Calculated properties

compound	case	method	molybdenum 3d5/2 electron binding energy below the Fermi level after calibration against a single experimental peak [eV]	Mo 3d5/2 chemical shift referenced to the substrate's own Mo 3d5/2 line [eV]	Mo 3d5/2 XPS shift due to initial-state effects, measured from the substrate's own peak [eV]	final-state (screening) contribution to the Mo 3d5/2 binding energy shift from the substrate line [eV]
Mo(110), with half a layer of O in threefold hollows (2×1)	surface Mo atom (bonded to O and 10 Mo, and to C of the adsorbate; 1.1 Å below the adsorbate-free surface's top heavy atom) beside intact adsorbed MeCHO, coverage 0.89 per nm²	r2SCAN ΔSCF on r2SCAN+rVV10 geometries	228.16	0.26	0.38	-0.12